## W4Mn3Cr5Ge2Si2 (Fmm2, No. 42)
HSE06 results
net moment: 0.9 μB/atom

## SrLaCo (Cmcm), (100) surface, 5.9 Å film
HSE06 results
remark: doubtful: a label or description may not fit the structure that was computed
net moment: 0.3 μB/atom

## BaOsF6 (R-3, No. 148), (11-20) surface, 3.7 Å slab
r2SCAN results
net moment: 0.2 μB/atom

## CuMnBiSe3 (P2_1/m, No. 11), (001) surface, 16.5 Å slab
HSE06 results
remark: not the ground state
net moment: 0.8 μB/atom

## KSmPdO3 (C2/m)
PBEsol results
net moment: 0.8 μB/atom

## InCrBF6 (P1, No. 1)
LDA+U results
net moment: 0.4 μB/atom

## CoPt3 (P4/mmm, No. 123), (110) surface, 3.8 Å slab
PBEsol results
net moment: 0.8 μB/atom

## PtNi2 (C2/m, No. 12)
r²SCAN+rVV10 results
net moment: 0.7 μB/atom

## TaNbCrRu, (110) film, about 11 Å thick, with V for the outermost Cr
HSE06 results
net moment: 0.2 μB/atom

## DyAl2Si2 (P-3m1, No. 164)
HSE06 results
remark: not the ground state
net moment: 1.0 μB/atom

## CoAg3Zn4 (P4/mmm, No. 123), (110) surface, 8.0 Å slab
HSE06 results
net moment: 0.2 μB/atom

## α-Sr2VO4 (I4/mmm), (100) surface, 3.8 Å film
HSE06 results
net moment: 0.1 μB/atom